First-principles data

compound & space group & case & theory & remark & result \\
\hline
Ge2SSe & - & isolated sheet, +0.5% biaxial strain in its plane & PBEsol & - & energy relative to the unstrained structure 0.221 meV atom⁻¹; avg. in-plane σ_2D (tension > 0) 0.342 N/m \\
CdZnTe2 & R3m & -1.5% biaxial strain in the (0001) plane & bond-order (force field) & - & energy relative to the unstrained structure 2.768 meV atom⁻¹; average in-plane normal stress (+ tensile, − compressive) -1.037 GPa \\
BaSrTi2O6 & Amm2 & +1.5% uniaxial strain along [001] & PET-MAD-S 1.6 (machine-learned potential) & - & energy relative to the unstrained structure 0.924 meV atom⁻¹; axial stress under uniaxial loading (tensile positive) 1.414 GPa \\
WZ InP & - & +0.8% uniaxial strain along [1-100] & PBE & - & energy relative to the unstrained structure 0.437 meV atom⁻¹; axial stress under uniaxial loading (tensile positive) 0.670 GPa \\
BaSrZr2O6 & P4/mmm & -1.5% biaxial strain in the (001) plane & rigid-ion Morse (force field) & - & energy relative to the unstrained structure 9.549 meV atom⁻¹; average in-plane normal stress (+ tensile, − compressive) -7.258 GPa \\
Ti4CN3 & Cmmm & +0.5% biaxial strain in the (100) plane & SevenNet-l3i5 (machine-learned potential) & - & energy relative to the unstrained structure 0.809 meV atom⁻¹; average in-plane normal stress (+ tensile, − compressive) 2.645 GPa \\
ScIn2GaO6 & R3 & +2% biaxial strain in the (0001) plane & MACE-MPA-0 (machine-learned potential) & - & energy relative to the unstrained structure 9.551 meV atom⁻¹; average in-plane normal stress (+ tensile, − compressive) 6.253 GPa \\
TiMoGe2Si2 & C2 & +2.4% biaxial strain in the (100) plane, other dimensions held & PET-OMat-S (machine-learned potential) & - & energy relative to the unstrained structure 18.91 meV atom⁻¹; average in-plane normal stress (+ tensile, − compressive) 8.111 GPa \\
ZrW3TiC5 & R3m & -1.2% biaxial strain in the (0001) plane & PBEsol & doubtful & energy relative to the unstrained structure 4.992 meV atom⁻¹ \\
CdZnS2 & P63mc & -1% biaxial strain in the (10-10) plane & Stillinger-Weber (force field) & - & energy relative to the unstrained structure 2.122 meV atom⁻¹; average in-plane normal stress (+ tensile, − compressive) -1.562 GPa \\
LaFe2AsN & Cmcm & +2% biaxial strain in the (100) plane, other dimensions held & PBEsol & doubtful & energy relative to the unstrained structure 13.12 meV atom⁻¹ \\
Co2Ag2Al3 & Cm & +2% uniaxial strain along [001], other dimensions held & EAM (force field) & doubtful: it relaxed to a cell whose proportions differ from the given one's by over 8% & energy relative to the unstrained structure 3.776 meV atom⁻¹; axial stress under uniaxial loading (tensile positive) 3.844 GPa \\
Zn4GeSiO8 & I-4 & +4.5% uniaxial strain along [100], other dimensions held & MACE-MPA-0+D3(BJ) (machine-learned potential) & - & energy relative to the unstrained structure 11.60 meV atom⁻¹; axial stress under uniaxial loading (tensile positive) 6.888 GPa \\
perovskite MgCNi3 & - & +0.8% uniaxial strain along [001] & MACE-MPA-0 (machine-learned potential) & - & energy relative to the unstrained structure 0.565 meV atom⁻¹; axial stress under uniaxial loading (tensile positive) 2.023 GPa \\
PbSn & R-3m & -3% biaxial strain in the (10-10) plane & MACE-MPA-0 (machine-learned potential) & - & energy relative to the unstrained structure 8.357 meV atom⁻¹; average in-plane normal stress (+ tensile, − compressive) -1.483 GPa \\
GeO2 & C2/c & +0.5% biaxial strain in the (001) plane & PBEsol & - & energy relative to the unstrained structure 0.007 meV atom⁻¹; average in-plane normal stress (+ tensile, − compressive) 0.342 GPa \\
Au2Ag7Sn3 & Amm2 & +2.4% shear strain between [010] and [100] & PBEsol & - & energy relative to the unstrained structure 0.007 meV atom⁻¹; stress in shear -0.086 GPa \\
15R-ZnS & R3m & -2.4% uniaxial strain along [11-20] & PET-OMat-S (machine-learned potential) & - & energy relative to the unstrained structure 3.407 meV atom⁻¹; axial stress under uniaxial loading (tensile positive) -2.284 GPa \\
ZnCdBi4O12 & Pm & +1.6% biaxial strain in the (100) plane & PET-OMat-S+D3(BJ) (machine-learned potential) & - & energy relative to the unstrained structure 3.426 meV atom⁻¹; average in-plane normal stress (+ tensile, − compressive) 2.382 GPa \\
In5P3As2 & I-4m2 & +1% uniaxial strain along [100], other dimensions held & PBE & - & energy relative to the unstrained structure 0.792 meV atom⁻¹; axial stress under uniaxial loading (tensile positive) 0.945 GPa \\
SiGe3C4 & P-43m & +2% uniaxial strain along [001] & GFN1-xTB (tight binding) & - & energy relative to the unstrained structure 3.280 meV atom⁻¹; axial stress under uniaxial loading (tensile positive) 4.394 GPa \\
Mg2ZnO3 & P-3m1 & -1.2% biaxial strain in the (0001) plane & PBEsol & - & energy relative to the unstrained structure 3.226 meV atom⁻¹; average in-plane normal stress (+ tensile, − compressive) -4.622 GPa \\
K2NiF4-type Sr2SnO4 & I4/mmm & +2.4% biaxial strain in the (100) plane & PBEsol & doubtful & energy relative to the unstrained structure 13.32 meV atom⁻¹ \\
2H-SiGe & - & +1.2% biaxial strain in the (11-20) plane & LAK & - & energy relative to the unstrained structure 3.653 meV atom⁻¹; average in-plane normal stress (+ tensile, − compressive) 2.204 GPa \\